Task: estimate the r2SCAN+D3(BJ) result for the (010) facet of Ca₃YZr₂N₆ (C2/m) (d_slab = 10.0 Å).
Answer: density of states within about 0.2 eV of the Fermi level 0.608 states/eV per atom

Q: What does MS-B86bl give for the (110) facet of L21 Ni₂CuSb (d_slab = 4.2 Å)?
A: The density of states within about 0.2 eV of the Fermi level is 0.857 states/eV per atom.

Task: estimate the DFT (LDA) result for the (100) facet of PtAu₃In₂ (C2/m) (d_slab = 6.3 Å).
Answer: density of states within about 0.2 eV of the Fermi level 0.319 states/eV per atom

Q: What does r2SCAN+SOC give for the (10-10) surface of BaPd2Au (R-3m) (5.3 Å film)?
A: The density of states within about 0.2 eV of the Fermi level is 0.383 states/eV per atom.

Q: What does r2SCAN+SOC give for the (110) facet of AuSnBi (F4̄3m) (d_slab = 9.7 Å) (remark: doubtful)?
A: The density of states within about 0.2 eV of the Fermi level is 0.415 states/eV per atom.

Task: estimate the DFT-HSE06 result for TaWMo₂ (Imm2).
Answer: density of states within about 0.2 eV of the Fermi level 0.340 states/eV per atom and mean Fermi velocity 8.643 10⁵ m/s

Task: estimate the DFT-r2SCAN result for the (10-10) surface of Cu5In (P-62m) (7.9 Å film).
Answer: density of states within about 0.2 eV of the Fermi level 0.352 states/eV per atom

Q: What does r2SCAN+SOC give for the (101̄0) facet of Y₃ZnGa₃Ge₂ (P6̄2m) (d_slab = 12.2 Å)?
A: The density of states within about 0.2 eV of the Fermi level is 0.342 states/eV per atom.

Q: What does DFT-r2SCAN give for the (010) facet of CaMg₃Zn (P2₁/m) (d_slab = 8.5 Å) (remark: doubtful)?
A: The density of states within about 0.2 eV of the Fermi level is 0.453 states/eV per atom.

Q: What does DFT-r2SCAN give for a (001) film of Sr2TcO4 (about 13 Å thick, with Ca for the outermost Sr)?
A: The density of states within about 0.2 eV of the Fermi level is 0.355 states/eV per atom.

Q: What does r2SCAN+SOC give for the (110) surface of CaYPt2 (Fm-3m) (9.7 Å film) (remark: doubtful)?
A: The density of states within about 0.2 eV of the Fermi level is 0.459 states/eV per atom.

Q: What does BLYP give for the (100) surface of IrPd2Zn5 (I4/mmm) (7.8 Å film) (remark: doubtful)?
A: The density of states within about 0.2 eV of the Fermi level is 0.414 states/eV per atom.

Task: estimate the TASK result for the (010) facet of TaRhGe (Pnma) (d_slab = 7.7 Å).
Answer: density of states within about 0.2 eV of the Fermi level 0.650 states/eV per atom

Q: What does vdW-DF-cx give for a (001) slab of NiSi (nickel monosilicide) (approximately 8 Å thick, with Ti on the outermost Ni sites)?
A: The density of states within about 0.2 eV of the Fermi level is 0.698 states/eV per atom.

Q: What does DFT (LDA) give for the (110) facet of Ag₄Cu (P4/mmm) (d_slab = 8.0 Å) (remark: doubtful)?
A: The density of states within about 0.2 eV of the Fermi level is 0.270 states/eV per atom.

Q: What does DFT-PBEsol give for the (0001) facet of D019 MoCo₃ (d_slab = 6.0 Å)?
A: The density of states within about 0.2 eV of the Fermi level is 1.053 states/eV per atom, the spin polarisation near the Fermi level is -46.57 % and the largest spin moment on one atom is 0.761 μB.

Q: What does DFT-HSE06 give for the (100) facet of Ag₄Zn (C2/m) (d_slab = 9.5 Å)?
A: The density of states within about 0.2 eV of the Fermi level is 0.248 states/eV per atom.

Task: estimate the DFT-PBEsol result for the (111) surface of TiRh3 (Pm-3m) (13.2 Å film).
Answer: density of states within about 0.2 eV of the Fermi level 1.024 states/eV per atom

Task: estimate the DFT-r2SCAN result for the (110) facet of MgRuCoGe (F4̄3m) (d_slab = 6.3 Å) (remark: doubtful: the cells may be in different spin or electronic states, so their differences needn't come from the stated change).
Answer: density of states within about 0.2 eV of the Fermi level 0.546 states/eV per atom

Q: What does DFT-r2SCAN give for the (010) facet of CrPdAs (Pnma) (d_slab = 7.5 Å)?
A: The density of states within about 0.2 eV of the Fermi level is 0.519 states/eV per atom, the spin polarisation near the Fermi level is 17.66 % and the largest spin moment on one atom is 3.603 μB.

Task: estimate the r2SCAN+rVV10 result for the (110) facet of Co₂Cu₅ (I4/mmm) (d_slab = 8.8 Å).
Answer: density of states within about 0.2 eV of the Fermi level 0.505 states/eV per atom, spin polarisation near the Fermi level -39.40 % and largest spin moment on one atom 2.017 μB

Q: What does DFT-r2SCAN give for the (100) facet of Hf₂TaSi₂ (P4/mbm) (d_slab = 16.9 Å)?
A: The density of states within about 0.2 eV of the Fermi level is 0.553 states/eV per atom.

Task: estimate the HISS result for the (101̄1) facet of Co₂AgSn₄ (R3̄m) (d_slab = 7.1 Å).
Answer: density of states within about 0.2 eV of the Fermi level 0.441 states/eV per atom

Task: estimate the DFT-r2SCAN result for the (110) facet of Ag₄Zn₂Ga₅ (C2/m) (d_slab = 8.7 Å).
Answer: density of states within about 0.2 eV of the Fermi level 0.271 states/eV per atom